Simulation summary

With r²SCAN-D4//ωB97X-D3(BJ), we obtain for the abstraction reaction Pt(CH₃)₂(CO)₂ + OH → Pt(CH₂)(CH₃)(CO)₂ + H₂O in the gas phase (remark: the same calculation in ωB97M-V missed its lab check on activation energies) an enthalpy of activation at 298 K (doublet pathway, from separated reactants) of -25.3 kJ/mol.
With transition-state theory on HSE06-D3(BJ)//r²SCAN+rVV10, we obtain for the reaction O-WF5* + H2O → O-WF4(OH)* + HF (co-reactant's ligand exchange; following O-H* + WF6 → O-WF5* + HF; the grafted W is bonded to one O of the surface) on hydroxylated α-Al₂O₃(0001) with 15.3 bridging OH per nm² (1.37 nm² cell) (remark: r2SCAN+rVV10 missed its lab check on barriers) a log10 k for the surface reaction of the adsorbed reactant (k in s⁻¹, 300 °C) of 2.0 and a log10 k for the surface reaction of the adsorbed reactant (k in s⁻¹, 400 °C) of 3.3.
Calculations on an ordered monolayer of the sulfonic acid C4H10O3S (R-SO3H → RSO3* + H*, R = butyl, H* on a surface anion) on bare tetragonal SrTiO3(001), TiO2-ended (2.2 molecules per nm², 2 per cell) with rev-vdW-DF2 (remark: this kind of calculation missed its lab check; such changes were mostly too negative) yield a work function change upon coating (vacuum level shift, no band bending) of -0.10 eV.
Calculations on RuF₅ adsorbed on the C₂H₅-precovered Al-terminated RuAl(100) surface (4.7 C₂H₅/nm²) (1.07 nm² cell) with rev-vdW-DF2 (remark: this method missed its lab check on clean surfaces; the layer rearranges into a higher form than its reference, and a lower one may exist; it may split as it lands) yield an adsorption energy ΔE_ads (exothermic negative) of -7.80 eV and an adsorption energy relative to that on the clean surface (positive = destabilized) of 1.13 eV.